First-principles data

1. monoclinic Be2Ge2P3Sb [C2, no. 5]: r2SCAN meta-GGA (remark: without LO-TO splitting) highest zone-center phonon 581 cm-1
2. LiCaSb [P4/nmm]: PET-MAD-S 1.6 (machine-learned potential) (remark: without LO-TO splitting) highest zone-center phonon 366 cm-1